Calculated properties

[r²SCAN] N on O's site in amorphous In-Ga-Zn oxide (In:Ga:Zn = 3:1:1), at an O site originally bonded to Ga at 1.85 Å, Ga at 1.95 Å, In at 2.16 Å (remark: a learned potential made the glass; not checked against measurements, and a related check on crystals missed; the RPA puts such levels lower in energy; one site in one model; in a larger cell the conduction band may take its electrons): transition level below conduction band (+1/-1) = -0.26 eV
[r²SCAN+rVV10] amorphous SiO₂ with a surface Si-CH₃ density of 4.1 nm⁻², surface C atom (bonded to 3 H, and to N of the adsorbate; 2.4 Å above the adsorbate-free surface's top heavy atom) beside reacted NF3 (split into CH3F2N (with CH3 from the slab, with no bond to the surface) and F (on Si)), at a coverage of 0.69/nm² (remark: one small patch, and a learned potential made the glass; other products may be lower): bond length C-H = 1.09 Å, bond length C-N (to the adsorbate) = 1.46 Å
[r²SCAN] NbAl₃ (I4/mmm), V_Nb–F complex, F adjacent to 2 Al: vibrational energy ħω of F in the fixed host (lowest of three modes) = 20 meV, vibrational energy ħω of F in the fixed host (middle of three modes) = 31 meV, vibrational energy ħω of F in the fixed host (highest of three modes) = 36 meV
[ωB97M-V/SMD//B3LYP-D4] Si–C bond cleavage by aqueous HF₂⁻ in the low-k organosilicate cluster model Si(OH)F₂-CH₃, 3 additional explicit H₂O, etchant at 1 mol L⁻¹, associative reaction path (remark: this method missed its lab check; B3LYP-D4 and ωB97M-V disagree, so the saddle may be misplaced): Gibbs energy barrier at 25 °C (largest rise from the reactants or any minimum reached first) = 122.2 kJ/mol, log10 of the Eyring rate per bond in s⁻¹ (25 °C, 1 mol/L of etchant) = -8.6, log10 of the second-order Eyring rate constant per bond in L mol⁻¹ s⁻¹ (25 °C, dilute limit) = -8.6
[r²SCAN+rVV10] Ru (0001), bare, reaction Hf(NEtMe)4 → C12H31HfN4* + H* (by C-H scission; Hf(NEtMe)4 = tetrakis(ethylmethylamido)hafnium) at a full inhibitor layer of ethanol (bound by EtOH → C2H5O* + ½ H2; 5.7 per nm²), 1.57 nm² of surface per supercell (remark: an unconfirmed saddle; the inhibitors move aside, over an unknown barrier): reacting C-H distance at the transition state = 1.87 Å, reacting H-Ru distance at the transition state = 1.71 Å, reacting C-Ru distance at the transition state = 3.34 Å
[PBEsol] Ni₂Si (Pnma), oxygen in an interstitial position (remark: not checked against measurements): formation energy relative to that of O's most stable site (extreme Ni-rich limit, where a native defect costs no energy) = 0.00 eV, formation energy relative to that of O's most stable site (extreme Si-rich limit, where a native defect costs no energy) = 0.87 eV, formation energy relative to that of O's most stable site (chemical potentials midway between their two extremes) = 0.33 eV
[DD-PBE0] H interstitial in amorphous In-Zn-O (In:Zn = 1:2), over 28 sampled electron-trap-capable sites, EC − EF = 0 eV (remark: a learned potential made the glass): share of sites whose stable charge is +1 = 100 %
[ωB97M-V//r²SCAN+rVV10] otherwise clean (10-10)-oriented GaN surface, reaction In(CH3)3(g) + NH2* → NH(In(CH3)2)* + CH4(g) (exchange with a surface group; the two bonds swap partners) at a surface Ga atom, next to an H-covered N atom, in-plane cell area 1.32 nm² (remark: not checked against measurements; other bonds change too): reaction energy (from the separated reactants to the separated products) = -2.34 eV, reaction energy (from the separated reactants to the adsorbed products, before desorption) = -2.45 eV, desorption energy of the gaseous product = 0.11 eV
[optB88-vdW//rev-vdW-DF2] CH₂NH₂* → CH₂NH* + H* on the Si-terminated tetragonal WSi₂(112) surface (remark: not checked against measurements): reaction energy (each species adsorbed separately) = -0.36 eV
[CCSD(T)//ωB97X-D3(BJ)] gas-phase dissociation GeHMeCl → GeHMe + Cl (remark: not checked against measurements): bond dissociation energy at 0 K = 3.05 eV
[r²SCAN] 2H-WSe₂, oxygen–vacancy defect pair (O_Se–Va_W), 2H polytype, experimental lattice constants, charge state -2 (remark: such values missed their lab check, which had only other elements; the ground state's spin is unsure): initial-state W 4f binding-energy shift from the perfect crystal (mean over 2 atoms 2.4 Å from the defect's centre) = -0.09 eV, initial-state Se 3d binding-energy shift from the perfect crystal (one atom 2.6 Å from the defect's centre) = -1.50 eV, initial-state Se 3d binding-energy shift from the perfect crystal (mean over 2 atoms 2.8 Å from the defect's centre) = -1.50 eV, initial-state Se 3d binding-energy shift from the perfect crystal (one atom 3.3 Å from the defect's centre) = -1.34 eV, initial-state Se 3d binding-energy shift from the perfect crystal (one atom 3.4 Å from the defect's centre, the 3rd highest in value of 3 sorts there) = -1.44 eV, initial-state Se 3d binding-energy shift from the perfect crystal (one atom 3.4 Å from the defect's centre, the 2nd highest in value of 3 sorts there) = -0.68 eV
[HSE06 ΔSCF on r²SCAN+rVV10 geometries] Si₀.₅Ge₀.₅(100)-2×1 with 1 ML of H (one on every dimer atom), surface Si atom (bonded to 2 Si and Ge, and to O of the adsorbate; 1.0 Å below the adsorbate-free surface's top heavy atom) beside reacted MoO2Cl2 (split into Cl2HMoO (with H from the slab, on Ge) and O (on Si)), at a coverage of 0.82/nm² (remark: its lab check passed, but had no case like this; one random arrangement of the alloy; other products may be lower): core-level Si 2p3/2 binding energy (from the vacuum level of the adsorbate-free surface, calibrated to one measured line) = 104.68 eV, core-level Si 2p3/2 binding-energy shift (relative to the substrate's own line) = 0.68 eV
[RPBE on rescaled rev-vdW-DF2 geometries] single gallium solute atom on a substitutional site 1.8 Å below the (100) surface of copper (remark: the same calculation in rev-vdW-DF2 missed its lab check on pure metals): substitution energy (Ga taken from gaseous GaH3 minus 3/2 H2, Cu returned to solid Cu) = -1.43 eV, segregation energy (from the like site 5.4 Å deep, negative if this site is favored) = 0.09 eV
[r²SCAN with HSE06 band edges] β-Si₃N₄, lanthanum on the silicon site, atoms exchanged with reservoirs of the pure elements (remark: not converged with the cell's size; not checked against measurements): formation energy with Fermi level in mid gap = 3.44 eV, most stable charge with Fermi level in mid gap = -1 e
[B2GP-PLYP-D3(BJ)//ωB97X-D3(BJ)] gaseous benzotriazole: vertical ionization energy = 9.10 eV, adiabatic ionization energy = 8.90 eV
[r²SCAN+rVV10//rev-vdW-DF2] surface reaction Al(CH₃)₂Cl₂(ads) + Ir(CO)₃(ads) → Ir(CH₃)(CO)₃(ads) + Al(CH₃)Cl₂(ads) on Al/Ir-terminated IrAl(110) (remark: this method puts whole depositions too far uphill): reaction energy (each species adsorbed separately) = -0.61 eV